1. Zn$_{2}$HgCd$_{2}$S$_{5}$ (Cm), neutral vacancy on the zinc sublattice (site 1 of 2), 30-atom cell, μ$_{i}$ = μ$_{i}$(pure element): PBEsol+D3 (remark: doubtful: it includes the strain energy of another functional's geometry) formation energy E$_{f}$ 4.13 eV
2. CaMg2Cu2 (I4/mmm), neutral Ca-on-Cu antisite, 25-atom cell, from the pure elements: r2SCAN+D3(BJ) formation energy E$_{f}$ 1.63 eV
3. NpSbTe (P4/nmm), neutral vacancy on the tellurium sublattice, 24-atom cell, μ$_{i}$ = μ$_{i}$(pure element): r²SCAN (remark: doubtful: it includes the strain energy of another functional's geometry) formation energy E$_{f}$ 2.87 eV
4. Cu4In3GaO8 (P2/m), neutral O vacancy (site 2 of 4), 32-atom cell, from the pure elements: LDA (remark: doubtful: it includes the strain energy of another functional's geometry) formation energy E$_{f}$ 4.16 eV
5. Au$_{7}$Ni (Fm$\bar{3}$m), neutral vacancy on the nickel sublattice, 32-atom cell, Ni-rich growth conditions: rMS-RPBEl (remark: doubtful: it includes the strain energy of another functional's geometry) formation energy E$_{f}$ 0.11 eV
6. Zr$_{3}$GeSi (C2/m), neutral vacancy on the zirconium sublattice (next to 4 Ge and 2 Si), 30-atom cell, μ$_{i}$ = μ$_{i}$(pure element): PET-OMat-S (machine-learned potential) formation energy E$_{f}$ 3.75 eV
7. W$_{2}$SSe$_{2}$Te (P3m1), neutral antisite selenium on the tungsten sublattice (next to 3 S and 3 Se), 24-atom cell, μ$_{i}$ = μ$_{i}$(pure element): r2SCAN+D3(BJ) formation energy E$_{f}$ 5.05 eV
8. Ba2Ti2O5 (P4/mmm), neutral Ba-on-Ti antisite, 36-atom cell, from the pure elements: r2SCAN+SOC (remark: doubtful: it includes the strain energy of another functional's geometry) formation energy E$_{f}$ 2.15 eV
9. Ga$_{8}$P$_{2}$As$_{3}$Sb$_{3}$ (P3m1), neutral antisite antimony on the arsenic sublattice (site 2 of 3), 48-atom cell, μ$_{i}$ = μ$_{i}$(pure element): GGA-PBEsol formation energy E$_{f}$ 0.43 eV
10. WYO$_{4}$ (C2/c), neutral vacancy on the oxygen sublattice (3-fold site), 24-atom cell, μ$_{i}$ = μ$_{i}$(pure element): HSE06 (remark: doubtful: it includes the strain energy of another functional's geometry) formation energy E$_{f}$ 4.85 eV
11. W$_{3}$Ta$_{3}$B$_{4}$ (C2), neutral vacancy on the boron sublattice (site 3 of 3), 30-atom cell, μ$_{i}$ = μ$_{i}$(pure element): SOGGA11 (remark: doubtful: it includes the strain energy of another functional's geometry) formation energy E$_{f}$ 1.71 eV
12. Y$_{4}$P$_{3}$Se (I4/mmm), neutral vacancy on the phosphorus sublattice (site 1 of 2), 32-atom cell, μ$_{i}$ = μ$_{i}$(pure element): LDA (remark: doubtful: it includes the strain energy of another functional's geometry) formation energy E$_{f}$ 4.08 eV
13. MgScZr2 (Pmm2), neutral Mg-on-Zr antisite (next to 4 Mg, 2 Sc and 6 Zr), 32-atom cell, from the pure elements: r²SCAN formation energy E$_{f}$ 0.27 eV
14. Rh2ZnB (P21/m), neutral Rh-on-Zn antisite, 32-atom cell, from the pure elements: r2SCAN+SOC (remark: doubtful: it includes the strain energy of another functional's geometry) formation energy E$_{f}$ 1.44 eV
15. Al$_{4}$GaAs$_{2}$Sb$_{3}$ (P1), neutral interstitial oxygen, 40-atom cell, μ$_{i}$ = μ$_{i}$(pure element): MACE-MPA-0+D3(BJ) (machine-learned potential) formation energy E$_{f}$ -2.78 eV
16. Al$_{6}$In$_{2}$P$_{5}$As$_{3}$ (P3m1), neutral antisite arsenic on the aluminum sublattice (site 4 of 6), 64-atom cell, μ$_{i}$ = μ$_{i}$(pure element): GGA-PBEsol formation energy E$_{f}$ 2.21 eV
17. In$_{7}$P$_{2}$As$_{2}$Sb$_{3}$ (I$\bar{4}$m2), neutral vacancy on the antimony sublattice (site 2 of 2), 28-atom cell, μ$_{i}$ = μ$_{i}$(pure element): HSE06 (remark: doubtful: it includes the strain energy of another functional's geometry) formation energy E$_{f}$ 2.60 eV
18. Al2TaNbO8 (C2), neutral O vacancy (site 1 of 4), 24-atom cell, from the pure elements: GGA-PBEsol formation energy E$_{f}$ 5.47 eV
19. inverse perovskite InLa$_{3}$O, neutral vacancy on the oxygen sublattice, 40-atom cell, μ$_{i}$ = μ$_{i}$(pure element): GGA-PBEsol formation energy E$_{f}$ 7.08 eV
20. MnCrV$_{2}$ (Fm$\bar{3}$m), neutral antisite vanadium on the chromium sublattice, 32-atom cell, μ$_{i}$ = μ$_{i}$(pure element): SevenNet-l3i5 (machine-learned potential) formation energy E$_{f}$ 0.39 eV
21. Zn$_{2}$Cd$_{5}$S$_{6}$Se (R3m), neutral vacancy on the cadmium sublattice (site 2 of 5), 42-atom cell, μ$_{i}$ = μ$_{i}$(pure element): LDA (remark: doubtful: it includes the strain energy of another functional's geometry) formation energy E$_{f}$ 4.12 eV
22. Ge$_{6}$S$_{3}$SeTe$_{2}$ (Pm), neutral vacancy on the selenium sublattice, 48-atom cell, μ$_{i}$ = μ$_{i}$(pure element): LDA (remark: doubtful: it includes the strain energy of another functional's geometry) formation energy E$_{f}$ 2.55 eV
23. CaLa$_{2}$CBi (P4/mmm), neutral antisite bismuth on the calcium sublattice, 30-atom cell, μ$_{i}$ = μ$_{i}$(pure element): HSE06 (remark: doubtful: it includes the strain energy of another functional's geometry) formation energy E$_{f}$ 0.16 eV
24. In$_{3}$La$_{10}$Sb$_{3}$ (P$\bar{6}$2m), neutral indium self-interstitial, 32-atom cell, μ$_{i}$ = μ$_{i}$(pure element): r²SCAN formation energy E$_{f}$ -1.05 eV